{"compound": "orthorhombic BaY2MgO5", "space_group": "Immm", "method": "r2SCAN+rVV10", "V/N [Å³/atom]": 13.6}
{"compound": "Cs3FeO3", "space_group": "P21/c", "method": "HSE06", "V/N [Å³/atom]": 24.2}
{"compound": "orthorhombic La4RhAu3", "space_group": "Pmm2", "method": "r2SCAN", "V/N [Å³/atom]": 26.8}
{"compound": "monoclinic Na3Ti8O16", "space_group": "Pm", "method": "r2SCAN", "V/N [Å³/atom]": 10.7}